First-principles data

HSE06 predicts that hexagonal LiBe3AlO5 (P63mc) has a calculated minimum vertical gap between the valence and conduction bands of 9.15 eV.

HSE06 predicts that Tl2Mg3Te4 (Ibam) has a calculated minimum vertical gap between the valence and conduction bands of 2.22 eV.

HSE06 predicts that rhombohedral KPS3 (R3m) has a calculated minimum vertical gap between the valence and conduction bands of 3.53 eV.

HSEsol gives rhombohedral KLaTe2 (R-3m) a calculated minimum vertical gap between the valence and conduction bands of 2.74 eV, a mass per unit volume of 4.74 g/cc and an energy relative to competing phases of -70 meV atom⁻¹.